Simulation summary

DFT (PBEsol) run on monoclinic Sc4GeSe2S (P2/m, monoclinic) finished: θ_D from the mean sound velocity = 426.3 K
DFT-LDA run on cubic LiYPdSi (F-43m, cubic) finished: calculated lowest direct bandgap = 1.116 eV
DFT (r2SCAN) run on tetragonal Ti2Ir2NiCuAl2 (P-4m2, tetragonal) finished: phonon contribution to the basal-plane electrical resistivity at 300 K = 54.72 μΩ cm, c-axis electron-phonon resistivity at 300 K = 64.72 μΩ cm, EPC constant λ = 0.635, average distance an electron travels between collisions at 300 K = 2.101 nm
r2SCAN+rVV10 run on hexagonal K4Na2AsBi (P-6m2, hexagonal) finished: ΔE_f = -0.5 eV atom⁻¹
DFT (PBEsol) run on orthorhombic V6Zn2C (Immm, orthorhombic), lattice fixed to that of V6Al2C finished: calculated energy gap = 0.0 eV
SevenNet-l3i5 (machine-learned potential) run on W2VMoC4 (R3m) (remark: without LO-TO splitting) finished: maximum zone-center phonon frequency (no LO-TO splitting) = 717 cm-1
MS0 run on orthorhombic ordered Ta0.5Nb0.5N (Fmmm, orthorhombic) finished: ΔE_f = -0.6 eV atom⁻¹
DFT (r2SCAN) run on Hf4Cr (I4/m), at 6 GPa finished: minimum optical phonon frequency ω_min at the Γ point (imaginary modes negative) = 34.74 cm-1